non-crystalline SnInGaOx (Sn:In:Ga = 43:33:24)
functional: r²SCAN+rVV10
remark: a learned potential made the glass
average Ga Born effective charge Z*: 3.09 e
average In Born effective charge Z*: 3.35 e
average O Born effective charge Z*: -2.09 e
average Sn Born effective charge Z*: 4.04 e

non-crystalline Ga0.7Ge0.3O1.65
functional: r²SCAN+rVV10
remark: a learned potential made the glass
average Ga Born effective charge Z*: 2.98 e
average Ge Born effective charge Z*: 3.46 e
average O Born effective charge Z*: -1.89 e

non-crystalline Ga0.29In0.29Si0.29Zn0.13O1.58
functional: r²SCAN+rVV10
remark: a learned potential made the glass
average Ga Born effective charge Z*: 2.91 e
average In Born effective charge Z*: 3.21 e
average O Born effective charge Z*: -1.89 e
average Si Born effective charge Z*: 3.28 e
average Zn Born effective charge Z*: 2.13 e

non-crystalline silicon-nitrogen-hydrogen (49 at.% Si, 11 at.% N and 40 at.% H, ρ = 1.806 g/cm³)
functional: r²SCAN+rVV10
remark: a learned potential made the glass
average H Born effective charge Z*: -0.41 e
average N Born effective charge Z*: -2.55 e
average Si Born effective charge Z*: 0.91 e

non-crystalline As0.39S0.35Ge0.26
functional: r²SCAN+rVV10
remark: a learned potential made the glass
average As Born effective charge Z*: 0.08 e
average Ge Born effective charge Z*: 2.28 e
average S Born effective charge Z*: -1.81 e

non-crystalline Al0.78Hf0.16Ta0.06O1.64
functional: r²SCAN+rVV10
remark: a learned potential made the glass
average Al Born effective charge Z*: 2.89 e
average Hf Born effective charge Z*: 4.62 e
average O Born effective charge Z*: -2.01 e
average Ta Born effective charge Z*: 5.11 e

non-crystalline Ta0.6Ti0.4O2.3
functional: r²SCAN+rVV10
remark: a learned potential made the glass
average O Born effective charge Z*: -2.59 e
average Ta Born effective charge Z*: 6.51 e
average Ti Born effective charge Z*: 5.16 e

amorphous As39Ge8Te53
functional: r²SCAN+rVV10
remark: a learned potential made the glass
average As Born effective charge Z*: 0.55 e
average Ge Born effective charge Z*: 1.97 e
average Te Born effective charge Z*: -0.69 e

non-crystalline Sn0.39Zn0.39Ga0.22O1.5
functional: r²SCAN+rVV10
remark: a learned potential made the glass
average Ga Born effective charge Z*: 3.00 e
average O Born effective charge Z*: -2.05 e
average Sn Born effective charge Z*: 4.00 e
average Zn Born effective charge Z*: 2.19 e

amorphous Si58Ca33Zr9 oxide
functional: r²SCAN+rVV10
remark: a learned potential made the glass
average Ca Born effective charge Z*: 2.39 e
average O Born effective charge Z*: -1.83 e
average Si Born effective charge Z*: 3.17 e
average Zr Born effective charge Z*: 4.49 e

amorphous Ge47Se30Te23
functional: r²SCAN+rVV10
remark: a learned potential made the glass
average Ge Born effective charge Z*: 2.16 e
average Se Born effective charge Z*: -2.08 e
average Te Born effective charge Z*: -1.72 e

non-crystalline Si0.55La0.25Ti0.2O1.88
functional: r²SCAN+rVV10
remark: a learned potential made the glass
average La Born effective charge Z*: 4.03 e
average O Born effective charge Z*: -1.97 e
average Si Born effective charge Z*: 3.39 e
average Ti Born effective charge Z*: 4.14 e

non-crystalline lanthanum zirconium oxynitride (La0.5Zr0.5O1.065N0.457)
functional: r²SCAN+rVV10
remark: a learned potential made the glass
average La Born effective charge Z*: 4.19 e
average N Born effective charge Z*: -3.30 e
average O Born effective charge Z*: -2.73 e
average Zr Born effective charge Z*: 4.63 e

non-crystalline Se0.5In0.2S0.16Ge0.14
functional: r²SCAN+rVV10
remark: a learned potential made the glass
average Ge Born effective charge Z*: 2.58 e
average In Born effective charge Z*: 3.04 e
average S Born effective charge Z*: -1.70 e
average Se Born effective charge Z*: -1.38 e

non-crystalline Si0.66Al0.12P0.12Y0.1O1.95
functional: r²SCAN+rVV10
remark: a learned potential made the glass
average Al Born effective charge Z*: 2.75 e
average O Born effective charge Z*: -1.66 e
average P Born effective charge Z*: 3.50 e
average Si Born effective charge Z*: 3.23 e
average Y Born effective charge Z*: 3.55 e

non-crystalline Se0.52Ge0.28As0.1Si0.1
functional: r²SCAN+rVV10
remark: a learned potential made the glass
average As Born effective charge Z*: 0.21 e
average Ge Born effective charge Z*: 1.97 e
average Se Born effective charge Z*: -1.57 e
average Si Born effective charge Z*: 2.36 e

amorphous La58Al42 oxide
functional: r²SCAN+rVV10
remark: a learned potential made the glass
average Al Born effective charge Z*: 2.63 e
average La Born effective charge Z*: 4.00 e
average O Born effective charge Z*: -2.28 e

non-crystalline Si0.76Na0.24O1.64
functional: r²SCAN+rVV10
remark: a learned potential made the glass; the cells have voids
average Na Born effective charge Z*: 1.08 e
average O Born effective charge Z*: -1.61 e
average Si Born effective charge Z*: 3.15 e

amorphous As37Ag5S58
functional: r²SCAN+rVV10
remark: a learned potential made the glass
average Ag Born effective charge Z*: 0.98 e
average As Born effective charge Z*: 2.00 e
average S Born effective charge Z*: -1.36 e

non-crystalline B0.68Na0.17P0.15O1.48
functional: r²SCAN+rVV10
remark: a learned potential made the glass
average B Born effective charge Z*: 2.32 e
average Na Born effective charge Z*: 1.10 e
average O Born effective charge Z*: -1.54 e
average P Born effective charge Z*: 3.36 e

amorphous Si52Ba30B18 oxide
functional: r²SCAN+rVV10
remark: a learned potential made the glass
average B Born effective charge Z*: 2.12 e
average Ba Born effective charge Z*: 2.60 e
average O Born effective charge Z*: -1.73 e
average Si Born effective charge Z*: 3.12 e

amorphous Si85Al9Sr6 oxide
functional: r²SCAN+rVV10
remark: a learned potential made the glass
average Al Born effective charge Z*: 2.66 e
average O Born effective charge Z*: -1.63 e
average Si Born effective charge Z*: 3.18 e
average Sr Born effective charge Z*: 2.40 e

non-crystalline silicon oxynitride (SiO1.217N0.522)
functional: r²SCAN+rVV10
remark: a learned potential made the glass; the cells have voids
average N Born effective charge Z*: -2.04 e
average O Born effective charge Z*: -1.74 e
average Si Born effective charge Z*: 3.18 e

non-crystalline Ta0.37La0.36Hf0.27O2
functional: r²SCAN+rVV10
remark: a learned potential made the glass
average Hf Born effective charge Z*: 4.96 e
average La Born effective charge Z*: 4.31 e
average O Born effective charge Z*: -2.49 e
average Ta Born effective charge Z*: 5.70 e